We ran r²SCAN+U on orthorhombic yttrium orthoferrite in Pnma, orthorhombic and found that its highest spin moment in any atom-centred sphere is 3.94 Bohr magnetons, its mean spin-splitting energy over the uppermost 1 eV of the occupied bands is 0.018 eV, its avg. spin splitting (CBM to CBM + 1 eV) is 0.006 eV and its energy of the most stable non-altermagnetic spin configuration with respect to the most stable altermagnetic one is 28 meV per magnetic atom. We ran r2SCAN meta-GGA on Ta3V2Ge3 in P6_3/mcm, hexagonal and found that its density of states at the Fermi energy is 0.62 per eV per atom. When LaAg2O4 in I41/a is calculated with r²SCAN shifted to the HSE06 gap, the static refractive index n(0) is 2.68, the high-frequency dielectric constant is 7.20, the refractive index at 589 nm is 2.43, the birefringence Δn at long wavelengths is 0.377, the Δn(589 nm) is 0.729 and the direct absorption edge (α = 1 μm⁻¹) is 1.70 eV. When UO(AsO4) in C2/c, monoclinic is calculated with r²SCAN+U shifted to the HSE06 gap, the static refractive index n(0) is 1.85, the high-frequency dielectric constant is 3.40, the refractive index at 589 nm is 1.88, the birefringence Δn at long wavelengths is 0.129, the Δn(589 nm) is 0.141 and the Abbe number V_d is 33. We ran r2SCAN meta-GGA on olivine iron germanium sulfide and found that its mean net atomic charge of Fe from Bader analysis is 1.15 e, its mean net atomic charge of Ge from Bader analysis is 1.38 e and its mean net atomic charge of S from Bader analysis is -0.92 e. When C14H14N4O6 in P-1, triclinic is calculated with r²SCAN with spin–orbit coupling, the energy separation of the spin-split valence bands is 0.00 meV, the valence-band spin-splitting strength α_v is 0.00 eV Å, the SOC-induced conduction-band spin splitting is 0.00 meV and the spin-splitting coefficient α for conduction electrons is 0.00 eV Å. When C13H14O4 in P-1 is calculated with r²SCAN+rVV10, the calculated bandgap energy is 4.68 eV. We ran r²SCAN shifted to the HSE06 gap on BaCeCrN4 in P2_1/m, monoclinic and found that its static refractive index n(0) is 2.69, its high-frequency dielectric constant is 7.26, its refractive index at 589 nm is 3.14, its birefringence Δn at long wavelengths is 0.342, its Δn(589 nm) is 0.623 and its direct absorption edge (α = 1 μm⁻¹) is 2.37 eV. We ran r²SCAN+rVV10 on Tl2AgSrCl5 in Cmc2_1, orthorhombic and found that its nearest-neighbour bond length d(Ag–Cl) is 2.52 Å, its nearest-neighbour bond length d(Sr–Cl) is 2.87 Å and its nearest-neighbour bond length d(Tl–Cl) is 3.11 Å. When AlV2F9 in P-3m1, trigonal is calculated with r²SCAN+U, the cell volume per atom is 13.5 Å³ per atom. When Er2NiSn6 in Cmmm, orthorhombic is calculated with r2SCAN meta-GGA, the 11 component of the elastic stiffness tensor in Voigt notation is 141 GPa, the 12 component of the elastic stiffness tensor in Voigt notation is 37.8 GPa, the 13 component of the elastic stiffness tensor in Voigt notation is 60.1 GPa, the 22 component of the elastic stiffness tensor in Voigt notation is 112 GPa, the 23 component of the elastic stiffness tensor in Voigt notation is 37.5 GPa and the 33 component of the elastic stiffness tensor in Voigt notation is 125 GPa. We ran r2SCAN meta-GGA on Mg3Ni2Ge3 in Cmcm, orthorhombic and found that its mean net atomic charge of Mg from Bader analysis is 1.61 e, its mean net atomic charge of Ni from Bader analysis is -0.83 e and its mean net atomic charge of Ge from Bader analysis is -1.06 e.